Computed values

Compound  Space group  Case  Theory  n-type carrier mobility at 600 K computed with AMSET [cm² V⁻¹ s⁻¹]  AMSET electron mobility along the second-best axis at 600 K [cm² V⁻¹ s⁻¹]  Relative contribution of polar optical phonons to electron scattering in the pure crystal at 600 K [%]  1/τ_POP (electrons, pure crystal, 600 K) [per ps]  μ_e (n = 10¹⁹ cm⁻³, 600 K, AMSET) [cm² V⁻¹ s⁻¹]  Electrical conductivity σ calculated with AMSET for 10¹⁹ cm⁻³ electron doping at 600 K [S/cm]
CuZnGaSe₃  Cm  temperature: 600, bands: hse06, carriers: electrons, doping: 19  AMSET without the carriers' screening of phonons (r2SCAN's bands fitted to HSE06's, with spin-orbit coupling)  280  285  95  40.0  180  288